Simulation summary

## HBr adsorbed on amorphous Si3N4 with 4.3 NH2 and 4.3 NH per nm², molecular adsorbate, areal density 0.86 nm⁻²
RPBE-D3//r2SCAN+rVV10 results
remark: not checked against measurements; one small patch, and a learned potential made the glass; the surface is metastable, as it has a lower form; at best metastable, as a reacted form is lower in r2SCAN+rVV10
adsorption energy E_ads (negative = exothermic): -0.35 eV

## CO/W(110)
r2SCAN+rVV10//rev-vdW-DF2 results
remark: the same calculation in rev-vdW-DF2 missed its lab check
E_ads (negative if bound): -2.33 eV
energy of formation from CH4(g), H2O(g) and H2(g): 0.74 eV

## SiH2Cl2 on Si(100)-(2×1) where every dimer carries one NH2 on one atom and one H on the other, the NH2 always on the same side of the row, molecular adsorbate, areal density 0.85 nm⁻²
RPBE-D3//r2SCAN+rVV10 results
remark: not checked against measurements; at best metastable, as a reacted form is lower in r2SCAN+rVV10
adsorption energy E_ads (negative = exothermic): -0.42 eV

## isobutene adsorbed on α-cristobalite SiO2(101) with 4.9 single silanols per nm², molecular adsorbate, areal density 0.61 nm⁻²
RPBE-D3//r2SCAN+rVV10 results
remark: the same calculation in r2SCAN+rVV10 missed its lab check
adsorption energy E_ads (negative = exothermic): -0.51 eV

## cyclo-[CH2CH2CH2CH2CHCH] on Al-terminated RuAl(100)
r2SCAN+rVV10//rev-vdW-DF2 results
remark: the same calculation in rev-vdW-DF2 missed its lab check
E_ads (negative if bound): -0.68 eV
energy of formation from CH4(g) and H2(g): 5.23 eV

## Hf(NEtMe)4 adsorbed on fluorinated α-Al2O3(0001), with 15.3 bridging F per nm², molecular adsorbate, areal density 0.73 nm⁻²
RPBE-D3//r2SCAN+rVV10 results
remark: not checked against measurements
adsorption energy E_ads (negative = exothermic): -0.77 eV

## benzotriazole adsorbed on amorphous HfO2 with 6.7 OH per nm², molecular adsorbate, areal density 0.84 nm⁻²
rev-vdW-DF2//r2SCAN+rVV10 results
remark: not checked against measurements; one small patch, and a learned potential made the glass
adsorption energy E_ads (negative = exothermic): -1.34 eV

## Rh(MeCp)(chd) adsorbed on Rh(211), chd: 1,3-cyclohexadiene
optB88-vdW//rev-vdW-DF2 results
remark: the same calculation in rev-vdW-DF2 missed its lab check
E_ads (negative if bound): -3.07 eV
formation energy E_f with respect to solid rhodium and gaseous CH4 and H2: 10.02 eV

## PF3 adsorbed on Co/Si-terminated CoSi(100)
RPBE//rev-vdW-DF2 results
remark: the same calculation in rev-vdW-DF2 missed its lab check
E_ads (negative if bound): -1.29 eV
energy of formation from HF(g), PH3(g) and H2(g): -2.31 eV

## Ti(NMe2)4 adsorbed on bare bixbyite Y2O3(111), coverage 0.52 per nm², intact
RPBE-D3//r2SCAN+rVV10 results
remark: not checked against measurements
adsorption energy E_ads (negative = exothermic): -2.32 eV

## Al(acac)Cl2 adsorbed on Al-terminated θ-CuAl2(001), acac: acetylacetonate
r2SCAN+rVV10//rev-vdW-DF2 results
remark: the same calculation in rev-vdW-DF2 missed its lab check; an adsorbate has partly split
E_ads (negative if bound): -2.05 eV
energy of formation from Al(s), CH4(g), H2O(g), HCl(g) and H2(g): -0.48 eV

## MoO2Cl2 adsorbed on a free monolayer of WSe2, coverage 0.66 per nm², intact
rev-vdW-DF2//r2SCAN+rVV10 results
remark: not checked against measurements
adsorption energy E_ads (negative = exothermic): -0.37 eV

## SiH3N(C(CH3)(NCH(CH3)2))(CH(CH3)2) adsorbate on the Co/Si-terminated CoSi2(110) slab
RPBE//rev-vdW-DF2 results
remark: the same calculation in rev-vdW-DF2 missed its lab check; some starts fell apart, so it may be short-lived
E_ads (negative if bound): 0.71 eV
ΔEf [CH4(g)/NH3(g)/SiH4(g)/H2(g) reference]: 9.02 eV

## SiH3(NEt2) adsorbed on bare cubic TaN(100), distorted, coverage 0.65 per nm², intact
r2SCAN+rVV10 results
remark: this method missed its lab check; the thin slab distorts; the surface is metastable, as it has a lower form; at best metastable, as a reacted form is lower in r2SCAN+rVV10
adsorption energy E_ads (negative = exothermic): -2.34 eV

## ethanethiol inhibitor adsorbed on uncovered Ir(111), molecular adsorbate, areal density 0.98 nm⁻²
rev-vdW-DF2 results
remark: the same calculation in r2SCAN+rVV10 missed its lab check
adsorption energy E_ads (negative = exothermic): -1.48 eV

## H2O + bare wurtzite ZnO(10-10) system, molecular adsorbate, areal density 0.75 nm⁻²
HSE06-D3//r2SCAN+rVV10 results
adsorption energy E_ads (negative = exothermic): -1.19 eV

## atomic Br adsorbed on Mo/Si-terminated tetragonal MoSi2(110)
RPBE//rev-vdW-DF2 results
remark: the same calculation in rev-vdW-DF2 missed its lab check
E_ads (negative if bound): -2.80 eV
energy of formation from HBr(g) and H2(g): -1.20 eV

## benzotriazole adsorbed on bare Cu2O(111), molecular adsorbate, areal density 0.81 nm⁻²
ωB97M-V//r2SCAN+rVV10 results
adsorption energy E_ads (negative = exothermic): -2.01 eV

## CH2CHCHCCH2 adsorbed on Si-terminated PtSi(011) (axes b < a < c)
rev-vdW-DF2 results
remark: this method missed its lab check
E_ads (negative if bound): -2.92 eV
energy of formation from CH4(g) and H2(g): 4.27 eV

## HfI4 adsorbed on hydroxylated anatase TiO2(001), with 4.7 terminal OH per nm², coverage 0.78 per nm², intact
RPBE-D3//r2SCAN+rVV10 results
remark: not checked against measurements; the real surface's reconstruction is left out
adsorption energy E_ads (negative = exothermic): -0.78 eV

## Al(CH3CH(CH2)CH3)Br2 fragment on the aluminum/Sc-terminated Al3Sc(111) surface
optB88-vdW//rev-vdW-DF2 results
remark: the same calculation in rev-vdW-DF2 missed its lab check
E_ads (negative if bound): -2.19 eV
E_form using solid Al and HBr, CH4 and H2 gases as references: -2.04 eV

## Si3H8–ScSi(010) adsorption system (scandium/silicon surface termination, Miller indices in the c < a < b setting)
rev-vdW-DF2 results
remark: this method missed its lab check; some starts fell apart, so it may be short-lived
E_ads (negative if bound): -2.28 eV
energy of formation from SiH4(g) and H2(g): -2.12 eV

## SiO on Si/Mo(110) at an Si precoverage of 16.9 atoms/nm², in-plane cell area 1.12 nm²
optB88-vdW//rev-vdW-DF2 results
remark: the same calculation in rev-vdW-DF2 missed its lab check on clean surfaces
E_ads (negative if bound): -2.02 eV
E_ads − E_ads(clean surface), positive if weaker: 1.24 eV

## HexSH adsorbed on TiN(111), with a full layer of O in the places of the next N, coverage 0.68 per nm², intact
vdW-DF2 results
remark: not checked against measurements; the slab relaxes otherwise than in r2SCAN+rVV10; an idealized termination
adsorption energy E_ads (negative = exothermic): -1.24 eV

## CH3C(CH3)NC(CH3)O/Cu(111)
r2SCAN+rVV10//rev-vdW-DF2 results
remark: the same calculation in rev-vdW-DF2 missed its lab check
E_ads (negative if bound): -1.29 eV
ΔEf [CH4(g)/NH3(g)/H2O(g)/H2(g) reference]: 5.09 eV

## W(NtBu)2(NMe2)2 adsorbed on Si0.5Ge0.5(100)-(2×1), with one H on each dimer atom, molecular adsorbate, areal density 0.41 nm⁻²
RPBE-D3//r2SCAN+rVV10 results
remark: not checked against measurements; one random arrangement of the alloy
adsorption energy E_ads (negative = exothermic): -0.67 eV

## adsorbed Cl2 on a hydroxylated rutile SnO2(110) slab with 4.7 terminal OH and 4.7 bridging OH per square nanometre, molecular adsorbate, areal density 0.78 nm⁻²
RPBE-D3//r2SCAN+rVV10 results
remark: not checked against measurements; depends on the slab's thickness
adsorption energy E_ads (negative = exothermic): -0.33 eV

## SiBr2Cl2 on Si-terminated Mo5Si3(110)
optB88-vdW//rev-vdW-DF2 results
remark: the same calculation in rev-vdW-DF2 missed its lab check
E_ads (negative if bound): -0.59 eV
ΔEf [HCl(g)/SiH4(g)/HBr(g)/H2(g) reference]: -3.75 eV

## surface-bound CH3Cl on silicon-terminated tetragonal WSi2(112)
RPBE//rev-vdW-DF2 results
remark: the same calculation in rev-vdW-DF2 missed its lab check
E_ads (negative if bound): 0.07 eV
energy of formation from CH4(g), HCl(g) and H2(g): 1.01 eV

## iPrOH adsorbed on bare AlN(10-10), molecular adsorbate, areal density 1.08 nm⁻²
RPBE-D3//r2SCAN+rVV10 results
remark: not checked against measurements; at best metastable, as a reacted form is lower in r2SCAN+rVV10
adsorption energy E_ads (negative = exothermic): -1.56 eV

## H2S(ads) on clean Ru(0001), molecular adsorbate, areal density 0.99 nm⁻²
RPBE results
remark: the same calculation in r2SCAN+rVV10 missed its lab check; at best metastable, as a reacted form is lower in r2SCAN+rVV10
adsorption energy E_ads (negative = exothermic): -0.54 eV

## F adatom on clean GaSb(110), coverage of 0.63 × 10¹⁴ cm⁻²
RPBE-D3//r2SCAN+rVV10 results
remark: the same calculation in r2SCAN+rVV10 missed its lab check; a self-trapped state could be lower; the gap nearly closes, so it's sensitive to the cell and method
adsorption energy E_ads (negative = exothermic): -3.94 eV
adsorption energy with respect to 1/2 F2(g): -2.96 eV